{"formula": "a regular Si-Si bond with added F near the interface of SiO2 on Si(001)", "case": "0.2 Å into the amorphous SiO2 from interface 2", "xc": "hybrid DFT (HSE06)", "remark": "one site in one model; the passivant doesn't stay bonded at the defect; not checked against measurements", "binding energy relative to interstitial F at a depth of 7.0 Å in the Si (positive if bound) with the Fermi level at the Si conduction band minimum [eV]": 1.32}